First-principles data

compound & space group & functional & remark & result \\
\hline
Cd₈O₇Te(210) & Fm-3m, #225 & r2SCAN & perhaps lowered by a distortion & surface energy 0.20 J/m^2 \\
IrGa₂O₅ & P2₁/c, #14 & r2SCAN & - & heat of formation -1.62 eV atom⁻¹ \\
Y₂Sr₃P₄ & C2/m, #12 & r2SCAN & - & density 3.77 g/cc; energy relative to the most stable decomposition products 50 meV atom⁻¹; cohesive energy 4.50 eV atom⁻¹; total DOS at the Fermi energy 0.04 per eV per atom \\
W₇Ti & Im-3m, #229 & PBEsol+DMFT at 600 K with a fixed double counting, paramagnetic & - & DMFT-calculated electronic gap of the paramagnet 0.0 eV; DMFT quasiparticle mass enhancement m*/mb 1.01; Sommerfeld coefficient γ per formula unit from DMFT 6.1 mJ/(mol K²); largest equal-time local moment ⟨m_z²⟩^(1/2) from dynamical mean-field theory (DMFT) 1.58 Bohr magnetons; largest long-time local moment (z component, paramagnetic DMFT) 0.03 Bohr magnetons \\